Simulation summary

AgAl (P-6m2), +0.8% biaxial strain in the (0001) plane | SCAN | N(E) within ~0.2 eV of E<sub>F</sub>: 0.245 states/eV per atom | Fermi velocity averaged over the Fermi surface: 9.785 10⁵ m/s | strain energy: 0.888 meV atom⁻¹ | ⟨σ<sub>∥</sub>⟩ (tension positive): 1.335 GPa
delafossite PdCoO<sub>2</sub> (#166) | GGA-PBE (remark: doubtful) | N(E) within ~0.2 eV of E<sub>F</sub>: 0.162 states/eV per atom